Simulation summary

compound, case, theory, remark, "Cu 2p3/2 binding energy (referenced to the Fermi level, calibrated to one measured line) [eV]", binding energy offset of the copper 2p3/2 photoemission peak from the substrate's own peak [eV], initial-state contribution to the substrate-referenced copper 2p3/2 binding-energy shift [eV], core-hole screening contribution to the Cu 2p3/2 BE shift relative to the substrate signal [eV]
clean Cu(111), "surface Cu atom (bonded to 9 Cu, and to Cl of the adsorbate; level with the adsorbate-free surface's top heavy atom; one of 6 alike) beside the adsorbed product of the step MoO2Cl* → MoO2* + Cl* (earlier: MoO2Cl2 dissociates at its bond to Cl), at a coverage of 1.14/nm²", r2SCAN ΔSCF on r2SCAN+rVV10 geometries, "its lab check passed, but had no case like this; the product may have lower forms", 932.60, -0.20, -0.43, 0.23